First-principles data

Crystal & Space group & Theory & Remark & E$_f$ [eV/atom] \\
\hline
O6 Ti1 Zn2 Zr1 & R3, #146 & DFT-HSE06 & - & -2.59 \\
Sr6Ag3Al2Sn & C2 & DFT-r2SCAN & - & -0.31 \\
ZrAl2Si & I-4m2 & DFT-HSE06 & doubtful: it includes the strain energy of another functional's geometry & -0.51 \\
Al2 As5 Ga1 In2 & I$\bar{4}$m2, #119 & DFT-r2SCAN & - & -0.48 \\